Compound  Space group  System  Method  Remark  Formation energy with Fermi level in mid gap [eV]
LiScO2  I41/amd  Sc vacancy, in the growth that favours it most  r²SCAN with HSE06 band edges  further charges may be stable  0.88